{"formula": "Hf₂TaSi₂", "sg": "P4/mbm", "xc": "GGA-PBEsol", "theoretical band gap [eV]": 0.0}
{"formula": "Sr₆Ca₆SnSi₅", "sg": "P6̄", "xc": "CAM-B3LYP", "theoretical band gap [eV]": 3.3}
{"formula": "Cu₃Al₂Te₆", "sg": "R3", "xc": "GAM", "theoretical band gap [eV]": 0.0}
{"formula": "TiPtAu", "sg": "I4mm", "case": "(110) surface, 4.7 Å film", "xc": "HISS+SOC", "theoretical band gap [eV]": 0.0}
{"formula": "TaMoS₄", "sg": "Pc", "xc": "HSE06+D3(BJ)", "theoretical band gap [eV]": 0.0}
{"formula": "monoclinic wolframite-type CuWO₄", "xc": "HSE", "remark": "not the ground state", "theoretical band gap [eV]": 3.1, "expt.": "CuWO4 (P-1): band gap = 2.3 eV"}
{"formula": "BaAgCuSb₂", "sg": "P4/nmm", "xc": "HISS", "theoretical band gap [eV]": 0.0}
{"formula": "LiIrF₆(101̄0) surface", "sg": "R3̄", "case": "thickness t = 4.5 Å", "xc": "LDA", "theoretical band gap [eV]": 0.0}
{"formula": "CuTiGe(0 1 0) surface", "sg": "Pnma", "case": "thickness t = 3.8 Å", "xc": "r2SCAN+SOC", "theoretical band gap [eV]": 0.0}
{"formula": "Ni₂CuAl(1 1 0) surface", "sg": "Pmmm", "case": "thickness t = 8.2 Å", "xc": "optPBE-vdW", "theoretical band gap [eV]": 0.0}
{"formula": "FeCuO", "sg": "P4/nmm", "case": "isolated sheet, number of layers: 2", "xc": "MVS", "remark": "not the ground state", "theoretical band gap [eV]": 0.0}
{"formula": "HfPd₄Au₄(0 0 1) surface", "sg": "I4/mmm", "case": "thickness t = 3.9 Å", "xc": "BEEF-vdW", "theoretical band gap [eV]": 0.0}